Formula; Functional; Remark; Result
a-Ge35Te15S50 (at.%); r2SCAN+rVV10; a learned potential made the glass; "harmonic cV at 500 K 0.396 J/g·K; harmonic cV at 600 K 0.401 J/g·K"
amorphous Ge38As23Te39; r2SCAN+rVV10; a learned potential made the glass; "harmonic cV at 500 K 0.260 J/g·K; harmonic cV at 600 K 0.261 J/g·K"
amorphous Si54Al26Y14B6 oxynitride with 45% N; r2SCAN+rVV10; a learned potential made the glass; "harmonic cV at 500 K 0.857 J/g·K; harmonic cV at 600 K 0.911 J/g·K"
amorphous Si85Ba15 oxynitride with 52% N; r2SCAN+rVV10; a learned potential made the glass; "harmonic cV at 100 K 0.193 J/g·K; harmonic cV at 150 K 0.304 J/g·K; harmonic cV at 200 K 0.402 J/g·K; harmonic cV at 250 K 0.486 J/g·K; harmonic cV at 300 K 0.557 J/g·K; harmonic cV at 400 K 0.664 J/g·K"
a-B11H16Si73 (ρ = 2.262 g/cm³); r2SCAN+rVV10; a learned potential made the glass; "harmonic cV at 500 K 0.962 J/g·K; harmonic cV at 600 K 0.999 J/g·K"
amorphous Si65B35 oxynitride with 21% N; r2SCAN+rVV10; "a learned potential made the glass; the cells have voids"; "harmonic cV at 500 K 1.04 J/g·K; harmonic cV at 600 K 1.12 J/g·K"
a-SnO2–Al2O3 (75 mol% SnO2, 25 mol% Al2O3); r2SCAN+rVV10; a learned potential made the glass; "harmonic cV at 500 K 0.548 J/g·K; harmonic cV at 600 K 0.571 J/g·K"
a-Si0.7Al0.3O1.21N0.43; r2SCAN+rVV10; a learned potential made the glass; "harmonic cV at 500 K 0.978 J/g·K; harmonic cV at 600 K 1.04 J/g·K"
Mg60Ni21Al19 metallic glass (at.%); r2SCAN; a learned potential made the glass; "harmonic cV at 500 K 0.753 J/g·K; harmonic cV at 600 K 0.761 J/g·K"
a-Co41Fe15B24P20 (at.%); r2SCAN; a learned potential made the glass; "harmonic cV at 100 K 0.218 J/g·K; harmonic cV at 150 K 0.333 J/g·K; harmonic cV at 200 K 0.410 J/g·K; harmonic cV at 250 K 0.461 J/g·K; harmonic cV at 300 K 0.495 J/g·K; harmonic cV at 400 K 0.537 J/g·K"
a-Si0.67Al0.33O0.96N0.59; r2SCAN+rVV10; a learned potential made the glass; "harmonic cV at 500 K 0.977 J/g·K; harmonic cV at 600 K 1.04 J/g·K"
melt-quenched amorphous aluminum magnesium calcium oxynitride (Mg/(Al+Mg+Ca) = 0.23, Ca/(Al+Mg+Ca) = 0.16, N/(N+O) = 0.47); r2SCAN+rVV10; a learned potential made the glass; "harmonic cV at 500 K 0.986 J/g·K; harmonic cV at 600 K 1.03 J/g·K"